| formula | case | method | remark | result |
|---|---|---|---|---|
| sapphire (alumina) | technetium atom occupying an aluminum lattice site (Tc_Al), overall spin moment 3 μB when the defect charge is +1, 2 μB when it is 0 | HISS | such values missed their lab check | emission bandwidth at 0 K for electron capture by a center of charge +1 0.75 eV; PL FWHM (0 K, hole capture, initial charge 0) 0.75 eV |
| 4H-silicon carbide | carbon–vacancy defect pair (C_Si–V_Si), at the h site of Si and the k site of Si, spin moment 2 μB in charge state -2 and 1 μB in charge state -3 | HISS | the spin is unsure; such values missed their lab check | PL FWHM (0 K, hole capture, initial charge -3) 0.43 eV |